{"compound": "bare (010) surface of NiSi (space group Pnma, b < a and b < c)", "system": "I atom (bonded to Ti, and to Si of the surface) of intact adsorbed TiI4, adsorption density 0.89 nm⁻²", "method": "r²SCAN+rVV10", "remark": "the thin slab distorts; the surface is metastable, as it has a lower form; partly dissociated, with a bond stretched by over 18%; at best metastable, as a reacted form is lower", "r(I-Ti) [Å]": 2.94, "length of the I-Si bond to the substrate [Å]": 2.75, "height along the surface normal, measured from the adsorbate-free slab's topmost heavy atom [Å]": 2.3}